Computed values

| compound | system | theory | remark | result |
|---|---|---|---|---|
| rearranged bare (0001) surface of β-Si₃N₄ after chlorine replaces 0.7 nitrogen atoms per square nanometer in a ratio of 3 Cl to one N | 1.50 nm² cell | r2SCAN+rVV10 | a rebuilt layer, which a real surface needn't reach | average Bader charge on added Cl atoms coordinated to 1 Si -0.78 e; mean Cl-Si bond length for added chlorine bonded to 1 Si 2.028 Å |
| 2H-MoS₂ | complex of a S vacancy and a N dopant on a S site, 2H polytype, at the measured lattice, charge +1, atom: S with 3 Mo at 2.37 to 2.42 Å, 3.3 Å from the defect | r2SCAN | - | net Bader charge on S in the ground state -0.60 e; Bader charge difference Δq of S (defective minus pristine crystal) 0.03 e |